Simulation summary

| crystal | space group | system | functional | remark | (+1/0) CTL above the VBM [eV] | (+1/0) CTL below the CBM [eV] |
|---|---|---|---|---|---|---|
| Ag2CdO4 | #88 | O_i defect | hybrid DFT (HSE06) | - | 0.78 | 1.37 |
| PdTiO4 | I41md | F on O's site, site 8b at 0 0.3 0.5 | hybrid DFT (HSE06) | further charges may be stable | 1.55 | 0.61 |